DFT results

HSE06, with a whole hole predicts that NH4Br phase IV (element: N, hole: whole) has a position of the first maximum in the first derivative of the HSE06 N K-edge XAS spectrum of 405.0 eV, a HSE06 first-peak position in N 1s XAS of 405.5 eV, a N 1s photoabsorption cross section at the lowest-energy peak (HSE06) of 6.533 Mb and a N K-edge XAS energy at maximum intensity, E_max (HSE06) of 405.5 eV.